Simulation summary

According to r2SCAN+rVV10, a C atom (in C5H3F6O2; bonded to H, O and 2 C) of reacted hexafluoroacetylacetone (enol) (turned into C5H3F6O2 (with H from the slab, on Si)) on 2×1-reconstructed Si(100) slab with both atoms of every dimer singly H-terminated (areal coverage of 0.85 per square nanometer) (remark: other products may be lower) has a bond distance R(C–H) of 1.10 Å, a bond distance R(C–O) of 1.42 Å, a shortest C-C bond distance of 1.49 Å, a maximum C–C bond length of 1.53 Å and a vertical offset Δz from the highest non-H atom of the pre-adsorption surface of 2.1 Å.